Computed values

SOGGA run on CsAg₃F₆ [P1, No. 1], Hg_Ag (site 1 of 3), 1-in-9 replacement (remark: doubtful: it includes the strain energy of another functional's geometry) finished: ΔE_sub = -0.52 eV
r2SCAN+D3(BJ) run on Cs₂NaVO₄ [P2₁/m, No. 11], (010) face, 9.2 Å thick film finished: conduction band minimum below the vacuum level = 1.35 eV
HSEsol run on SrMg₅In₂ [Immm, No. 71], (010) face, 4.3 Å thick film finished: calculated band gap = 0.00 eV
r2SCAN meta-GGA run on Au12Ge [Im-3], (001) surface, 11.5 Å film (remark: doubtful) finished: density of states N(E) averaged over approximately EF ± 0.2 eV = 0.362 states/eV per atom
DFT-LDA run on NiBi₂O₆ [Pnnm, No. 58], neutral V_Ni, relative to the pure elements, supercell of 36 atoms (remark: doubtful: it includes the strain energy of another functional's geometry) finished: E_f = 6.38 eV
GGA-PBEsol run on SiCN₂ [Pmn2₁, No. 31] finished: directionally averaged hole effective mass (harmonic mean) = 0.542 m₀, mixing energy relative to CN and SiN in the Pnnm structure = 250.4 meV/atom
SevenNet-0 (machine-learned potential) run on Cu2ZnSiS3Se [Ama2] finished: bulk modulus B = 70 GPa
DFT-LDA run on In₅AlAs₃Sb₃ [Amm2, No. 38], neutral Al_Sb (6-fold site), relative to the pure elements, supercell of 24 atoms (remark: doubtful: it includes the strain energy of another functional's geometry) finished: E_f = 0.84 eV
GGA-PBEsol run on BaPbF₆ (barium hexafluoroplumbate) [R-3, No. 148], (11-20) face, 3.7 Å thick film finished: calculated band gap = 3.65 eV
HSE06 hybrid DFT run on Y₂Cu₃Si [Pmm2, No. 25] finished: density of states N(E) averaged over approximately EF ± 0.4 eV = 0.451 states/eV per atom
DFT-LDA run on ZrTaO₄ [P2₁/c, No. 14], (001) face, 10.5 Å thick film finished: conduction band minimum below the vacuum level = 4.38 eV
HISS run on ordered Ga₀.₅Al₀.₅As₀.₅Sb₀.₅ [Pmm2, No. 25], (100) face, 14.6 Å thick film finished: ionisation energy = 5.31 eV
HISS+SOC run on ordered Hg₀.₂Zn₀.₈S₀.₆Se₀.₄ [Imm2, No. 44], (100) face, 7.9 Å thick film finished: conduction band minimum below the vacuum level = 3.75 eV
r2SCAN+D3(BJ) run on HfTeSe₄ [P2/m, No. 10], two-dimensional crystal, 3-layer-thick film finished: conduction band minimum below the vacuum level = 4.63 eV
GGA-PBEsol run on ScNi4Ga [F-43m], Mn substituting for Ni, 1 in 16 finished: ΔE_sub = 0.52 eV
r2SCAN meta-GGA run on V [Im-3m] finished: a-axis lattice constant = 2.983 angstrom, volumetric mass density = 6.372 g/cm3, mean NN distance = 2.584 angstrom, separation of the closest pair of atoms = 2.584 angstrom; vs experiment: a = 3.02 Å (cubic), density 6100 kg/m³ (at STP)